Computed values

crystal & system & functional & remark & ΔE for removal of neutral F to infinity (all atoms frozen) [eV] \\
\hline
Cl-terminated Si(100)-(2×1) (initially one Cl per dimer atom) with 3.4 Cl atoms per nm² replaced by F & recoil ejection of F from the surface, F atom 0.42 Å below the topmost atom, with 1 F-Si bond to the surface, recoil along the outward surface normal, 1.18 nm² cell, 0 K & PBEsol on r2SCAN geometries & the same calculation in r2SCAN missed its lab check on differences between elements' cohesive energies & 6.11 \\